{"formula": "PdNi₂AuIn₂", "sg": "Cmmm", "xc": "WC", "calculated E_gap [eV]": 0.00}
{"formula": "BaZrHf₂O₇", "sg": "C2", "case": "at the lattice parameters of BaZrTi₂O₇", "xc": "mBJ", "calculated lowest direct bandgap [eV]": 6.072}
{"formula": "HfCoSi", "sg": "Pnma", "case": "+3.6% shear strain between [001] and [100]", "xc": "mBEEF", "D(E) averaged from about 0.4 eV below to about 0.4 eV above E_F [states/eV per atom]": 0.647}
{"formula": "La₃Pt₂AuIn₃", "sg": "P-62m", "xc": "DFT (PBEsol)", "lowest ω_opt(Γ) (< 0 if imaginary) [cm⁻¹]": 63.53}
{"formula": "NiCoAl₄", "sg": "P3m1", "xc": "DFT (PBEsol)", "formation energy per atom [eV per atom]": -0.24}
{"formula": "Mn2CoSi3", "sg": "Cmmm", "xc": "DFT (r2SCAN)", "remark": "not the ground state", "volume [Å^3/atom]": 13.4}
{"formula": "HfZrZnCuSn₄", "sg": "Pmm2", "xc": "DFT (r2SCAN)", "D(E) averaged from about 0.2 eV below to about 0.2 eV above E_F [states/eV per atom]": 0.203}
{"formula": "V₃Mo₄", "sg": "I4/mmm", "case": "(110)-plane biaxial strain: +1.5%", "xc": "DFT (r2SCAN)", "out-of-plane strain ε_⊥ for the (110) orientation [%]": -1.598}
{"formula": "HMnOBr", "sg": "Pmc2₁", "case": "at the lattice parameters of HMnOCl", "xc": "DFT (PBEsol)", "net spin moment [Bohr magnetons per atom]": 0.00}
{"formula": "In₃GaN₃Sb", "sg": "P3m1", "xc": "rev-vdW-DF2", "volume [Å^3/atom]": 18.6}
{"formula": "L12 CrPd3", "sg": "Pm-3m", "case": "-0.8% biaxial strain in the (001) plane", "xc": "DFT (r2SCAN)", "net spin moment [Bohr magnetons per atom]": 0.00}
{"formula": "IrNi₇Ge₄", "sg": "P-3m1", "xc": "DFT (r2SCAN)", "calculated E_gap [eV]": 0.00}